[r²SCAN+rVV10] EtOH adsorbed on Si(100)-(2×1), with one Cl on each dimer atom, coverage 0.85 per nm², intact: closest nonbonded contact between adsorbate H and surface Cl = 2.85 Å
[r²SCAN+rVV10] SiMe2(NMe2)2 adsorbed on Si0.5Ge0.5(100)-(2×1), with one Cl on each dimer atom, coverage 0.82 per nm², intact (remark: the gap nearly closes, so it's sensitive to the cell and method; one random arrangement of the alloy): closest nonbonded contact between adsorbate H and surface Cl = 2.81 Å